DFT results

Calculations on orthorhombic CoIMgP (#25) with PBEsol (remark: doubtful: it relaxed to a cell whose proportions differ from the given one's by over 8%) yield a calculated bandgap energy of 0.00 eV.

With PET-MAD-S 1.6 (machine-learned potential), we obtain for tetragonal PdPt$_{5}$V$_{4}$ (#123) an elastic modulus C$_{44}$ of 110.6 GPa, a VRH Poisson's ratio of 0.296, a polycrystalline P-wave velocity of 4.934 km/s, a transverse acoustic velocity v$_{T}$ in polycrystalline form of 2.655 km/s and a Debye temperature derived from elastic moduli of 364.2 K.